Computed values

With r²SCAN, we obtain for the (10-1) surface of NaSr3Hf2Ta3N10 (space group C2) a γ_surf of 0.85 J/m².